First-principles data

According to r2SCAN meta-GGA, HfTe (P63/mmc) has a formation energy of -0.66 eV per atom.
At the r2SCAN meta-GGA level, SnGe5SeTe5 (Cm) shows a cell parameter a of 23.27 Å, a b of 4.197 Å, a c lattice constant of 7.269 Å, a ρ_calc of 5.891 g cm⁻³, a mean distance to the closest neighbouring atom of 2.776 Å and a lattice angle β of the conventional cell of 107.8 deg.
According to TASK, VSn2Pt2Se10 (P-3m1) has a N(E) within ~0.4 eV of EF of 0.228 states/eV per atom, a spin polarization near the Fermi level of 66.05 % and a largest atomic spin magnetic moment of 2.001 Bohr magnetons.
At the r2SCAN meta-GGA level, cubic BaFeO3 (Pm-3m) (+2.4% uniaxial strain along [001]) shows a ρ_calc of 6.484 g cm⁻³, a mean distance to the closest neighbouring atom of 2.130 Å, a minimum first-shell distance around O of 1.956 Å, a longest O–neighbour distance in the first coordination sphere of 2.018 Å and a mean lateral strain ε_lat of -0.736 %. Measurements on unstrained BaFeO3 (perovskite type) find a density of 6.303 g/cm³ (X-ray cell volume).
At the r2SCAN meta-GGA level, LuPd3Au (P-1) shows a volume of 17.0 Å3/atom.
According to GW (G0W0 from r2SCAN), Mg2Zn3Se3Te2 (R3m) (at 1 GPa) has a computed band gap of 1.87 eV.
At the r2SCAN meta-GGA level, InAl2BP4 (Cm) shows a hole effective mass mh* harmonically averaged over directions of 0.394 m0.
According to GGA-PBEsol, SrSc2HfO6 (R-3) has an elastic tensor component C33 of 230.4 GPa, an elastic tensor component C44 of 59.12 GPa, a Poisson's ratio νH in the Hill approximation of 0.287, a vL (polycrystal) of 6.562 km s⁻¹, a transverse elastic wave velocity in the polycrystal of 3.584 km s⁻¹ and a Debye temperature from elastic wave velocities of 495.4 K.